non-crystalline In–Ga–Zn oxide with [In]:[Ga]:[Zn] = 1:1:4, O atom (neighbours Zn at 1.88 Å (which has 4 O), Zn at 2.01 Å (4 O), In at 2.17 Å (4 O), In at 2.38 Å (4 O); 2.62 Å from the defect) at an O vacancy holding one H (charge -1; as H on metal; the missing O was bonded to 1 In, 1 Ga and 2 Zn; nearest metals Ga at 1.9 Å, Zn at 2.1 Å, In at 2.4 Å, Zn at 2.6 Å and In at 3.3 Å) by LAK on r²SCAN geometries (remark: such values missed their lab check; a learned potential made the glass; it may ionize in a larger cell; metals trap two of the electrons, and in HSE06 such forms are almost never as stable as charge +1) => oxygen-17 quadrupolar coupling C_Q -1.94 MHz, quadrupolar asymmetry parameter η_Q 0.88
surface-fluorinated monoclinic HfO2(-111) (F coverage: 18.3 atoms/nm²), ligand transfer F* + SiBr4 → Br* + SiFBr3, which hands Br to a top Hf atom (originally bonded to 5 F and 3 O), 1.31 nm² cell by rev-vdW-DF2//r²SCAN+rVV10 (remark: not checked against measurements; the product has a lower form; the starting site has a lower form; the surface is metastable, as it has a lower form) => overall reaction energy, separated reactants to separated products 1.14 eV, E_des(product) 0.71 eV
reaction SiH2I2* → SiHI2* + H* on Si-terminated NbSi2(10-12) precovered with 3.9 N(CH3)2 per nm², 1.53 nm² cell by RPBE//rev-vdW-DF2 (remark: the surface itself rearranges; the layer rearranges into a higher form than its reference, and a lower one may exist; any barrier to entering the layer is left out; only an estimate, as no saddle converged) => transition-state energy relative to the gas-phase reactant 2.34 eV
α-cristobalite SiO2(101) surface with 4.9 single silanol groups per nm², band of the O-H stretch of hydrogen-bonded OH bonded to Si (the lower in wavenumber of 2 such; one mode per cell) at the reacting site before the step Ta-O-H* + HfCl4 → Ta-O-HfCl3* + HCl (earlier: TaCl5 binds at O-H and loses Cl as HCl, then H2O replaces the grafted group's Cl with OH, releasing HCl (four times)), 1.6 nm² cell by r²SCAN+rVV10 (remark: not checked against measurements) => infrared intensity I_⊥ (per cell, field perpendicular to the surface plane) 280 km/mol
reaction HCl* → Cl* + H* on Ru/Si-terminated CsCl-type RuSi(110) precovered with 8.2 Cl per nm², 0.97 nm² cell by rev-vdW-DF2 (remark: the layer has a lower arrangement that the search missed; the surface itself rearranges; the layer rearranges into a higher form than its reference, and a lower one may exist; the search may have missed a lower arrangement of the layer) => transition-state Cl–H bond length for the bond being broken 1.59 angstrom, ν‡ (magnitude of the imaginary frequency, fixed slab) 747 cm⁻¹, q_Bader(ads) at the TS -0.18 e, change in forward activation energy on including zero-point energy -0.09 eV
hydroxylated bixbyite Y2O3(111), with 3.1 bridging OH per nm², C atom (in C5HF6O2; bonded to H and 2 C) of reacted hexafluoroacetylacetone (enol) (split into C5HF6O2 (on Y) and H (on O)), coverage 0.52 per nm² by HSE06 ΔSCF on r²SCAN+rVV10 geometries (remark: its lab check passed, but had no case like this; other products may be lower; less sure, as electrons probably drifted into a level that the hole pulls down) => BE(C 1s) relative to E_vac of the surface prior to adsorption (single-line experimental calibration) 289.37 eV
PtF6 adsorbed on Pt(111) by r²SCAN+rVV10//rev-vdW-DF2 (remark: the same calculation in rev-vdW-DF2 missed its lab check) => adsorption energy (negative values indicate binding) -4.02 eV, formation energy referenced to solid Pt and gas-phase HF and H2 4.76 eV
trisilylamine adsorbed on bare β-Si3N4(0001), coverage 0.67 per nm², reacted: split into Si3NH6 (on N and Si) and 3 × H (on Si), 3 Si-H bonds opened by rev-vdW-DF2//r²SCAN+rVV10 (remark: not checked against measurements; the surface is metastable, as it has a lower form; other products may be lower) => ΔE_ads, reactive, from the gas phase (exothermic < 0) -7.80 eV
hydroxylated α-Al2O3(0001), with 15.3 bridging OH per nm², reaction O-SiH2(NEt2)* + H2O → O-SiH2(OH)* + HNEt2 (co-reactant's ligand exchange; following O-H* + SiH2(NEt2)2 → O-SiH2(NEt2)* + HNEt2; the grafted Si is bonded to one O of the surface), 1.37 nm² cell by r²SCAN+rVV10 => saddle-point distance R(H···N) of the bond formed in the reaction 1.15 angstrom, saddle-point distance R(Si···O) of the bond formed in the reaction 2.12 angstrom, TS bond length of the scissile O-H bond 1.39 angstrom, TS bond length of the scissile Si-N bond 1.90 angstrom, lower limit for the imaginary reaction-coordinate frequency of the activated complex 494 cm⁻¹
Si2N2O (space group Cmc21), sinoite structure, axes c < b < a, in tension along [100], other stresses relaxed by r²SCAN => length of the most stretched Si–O bond at 12.5% tensile strain 1.707 angstrom, length of the most stretched Si–O bond at 15% tensile strain 1.729 angstrom, length of the most stretched Si–O bond at 17.5% tensile strain 1.753 angstrom, length of the most stretched Si–O bond at 20% tensile strain 1.776 angstrom, length of the most stretched Si–O bond at 22.5% tensile strain 1.802 angstrom, length of the most stretched Si–O bond at 25% tensile strain 1.826 angstrom
carborundum (space group F-43m), in tension along [210], other stresses relaxed by RPBE => true stress in tension at 1% strain 3.85 GPa, true stress in tension at 2.5% strain 9.52 GPa, true stress in tension at 5% strain 18.5 GPa, true stress in tension at 7.5% strain 26.7 GPa, true stress in tension at 10% strain 34.0 GPa, true stress in tension at 12.5% strain 40.2 GPa
gaseous RuCp(CO), name: carbonyl(cyclopentadienyl)ruthenium by G0W0@ωB97X-D3(BJ)//ωB97X-D3(BJ) (remark: not checked against measurements) => binding energy of occupied level 19, counted from the highest, with levels of like energy grouped 33.4 eV
CoAl (space group Pm-3m), P migration by the interstitial mechanism by r²SCAN+rVV10 on rescaled r²SCAN geometries (remark: not checked against measurements; run without spin, though r2SCAN would give the crystal moments; the small cell strains the interstitial, raising its energy; the small cell strains the saddle, raising its energy) => E_m (3D diffusion, without ZPE) 0.20 eV, migration energy E_m for three-dimensional diffusion including r2SCAN ZPE 0.18 eV
amorphous Ga-Zn oxide (Ga:Zn = 2:1), O atom (bonded to 2 Ga and 1 Zn at 1.80 to 1.99 Å), defect-free, quenched sample 6 by r²SCAN (remark: such values missed their lab check; a learned potential made the glass) => oxygen-17 quadrupolar coupling C_Q 4.65 MHz, quadrupolar asymmetry parameter η_Q 0.87
a-SiC:H with 42 at.% H (modeled as Si40C44H60), reaction Si-Si + HBr → Si-Br + H-Si of one molecule with one Si-Si bond, at one 2.39 Å bond picked for a low transition state, for a low product and as typical, with the attacked Si bonded to 2 C and 2 Si, and the leaving Si to 1 H, 2 C and 1 Si at angles of 98°, 116° and 116° to the bond by transition-state theory on r²SCAN+rVV10 (remark: not checked against measurements; the glass is a bond-switching model; no tunnelling or back reaction) => log10(A/s⁻¹) at 900 °C (ZPE term included in A) 13.2
gaseous Co(EtCp)(SiH3) by ωB97M-V//ωB97X-D3(BJ) => ground-state spin multiplicity 4